DFT results

At the MACE-MPA-0 (machine-learned potential) level, Cd1 Hg2 S3 Te1 Zn1 (space group Amm2) shows a transverse elastic wave velocity in the polycrystal of 1.564 km s⁻¹ and a Debye temperature ΘD from the average sound velocity of 173.5 K.

According to DFT-PBEsol, Br1 Cl2 Cs1 Sn1 (space group Cm) has a transverse elastic wave velocity in the polycrystal of 1.158 km s⁻¹ and a Debye temperature ΘD from the average sound velocity of 117.4 K.

According to PET-OMat-S (machine-learned potential), Ag2 Ba2 Br5 I1 (space group Cm) has a transverse elastic wave velocity in the polycrystal of 1.250 km s⁻¹ and a Debye temperature ΘD from the average sound velocity of 125.6 K.

At the hybrid DFT (HSE06) level, HfZrV2Sn2 intermetallic (space group Cmcm) shows a transverse elastic wave velocity in the polycrystal of 2.140 km s⁻¹ and a Debye temperature ΘD from the average sound velocity of 268.4 K.

According to BEEF-vdW, SrNiAuZn2 intermetallic (space group Cmcm) has a transverse elastic wave velocity in the polycrystal of 1.533 km s⁻¹ and a Debye temperature ΘD from the average sound velocity of 187.1 K.

At the DFT (LDA) level, SrInCuS3 (strontium indium copper sulfide) (space group Cmcm) shows a transverse elastic wave velocity in the polycrystal of 2.140 km s⁻¹ and a Debye temperature ΘD from the average sound velocity of 265.9 K.

According to DFT-PBEsol, B2 Co1 La2 Ni1 Rh4 (space group I4/mmm) has a transverse elastic wave velocity in the polycrystal of 2.640 km s⁻¹ and a Debye temperature ΘD from the average sound velocity of 362.4 K.

According to hybrid DFT (HSE06), Ta2Nb4Mo3W3 intermetallic (space group I4/mmm) has a transverse elastic wave velocity in the polycrystal of 2.156 km s⁻¹ and a Debye temperature ΘD from the average sound velocity of 284.6 K.

According to DFT-PBEsol, Ag1 Cs1 F6 Fr1 Ga1 (space group F-43m) has a transverse elastic wave velocity in the polycrystal of 1.351 km s⁻¹ and a Debye temperature ΘD from the average sound velocity of 176.8 K.

At the MACE-MPA-0 (machine-learned potential) level, Fe2Pd4CuPt intermetallic (space group Cmmm) shows a transverse elastic wave velocity in the polycrystal of 2.469 km s⁻¹ and a Debye temperature ΘD from the average sound velocity of 338.5 K.

According to DFT-PBEsol, Ge2 Hf1 O8 Si1 (space group Pmmm) has a transverse elastic wave velocity in the polycrystal of 4.282 km s⁻¹ and a Debye temperature ΘD from the average sound velocity of 660.4 K.

At the DFT-PBEsol level, Cd1 Pb1 S1 Se1 (space group C2/m) shows a transverse elastic wave velocity in the polycrystal of 1.841 km s⁻¹ and a Debye temperature ΘD from the average sound velocity of 213.2 K.